First-principles data

crystal	space group	case	functional	remark	result
4H-SiC	-	fluorine at the carbon position next to titanium at the silicon position, 4H polytype, charge -1, on the C site with 4 Si at 1.89 Å and the Si site with 4 C at 1.89 to 1.90 Å, atom: Ti with 3 C at 2.00 to 2.13 Å and 1 F at 2.04 Å, part of the defect	r2SCAN ΔSCF	such values missed their lab check, which had only other elements	initial-state Ti 2p binding-energy shift with respect to the Ti_Si defect with charge 0 -0.61 eV
β-Ga2O3	C2/m	Ti on Ga's site next to interstitial O, charge +1, on the Ga site with 6 O at 1.94 to 2.07 Å and the O site with 3 Ga at 1.84 to 1.94 Å, atom: Ti with 7 O at 1.90 to 2.14 Å, part of the defect	r2SCAN ΔSCF	such values missed their lab check, which had only other elements	initial-state Ti 2p binding-energy shift with respect to the Ti_Ga defect with charge +1 0.06 eV